Computed values

- zirconium adatom on iridium (111): RPBE (remark: the same calculation in r2SCAN+rVV10 missed its lab check on barriers) hopping diffusion barrier in the easiest direction 0.379 eV